First-principles data

- Sc2InAlN4 (space group Cmmm): PBEsol formation energy from the elements -1.2 eV atom⁻¹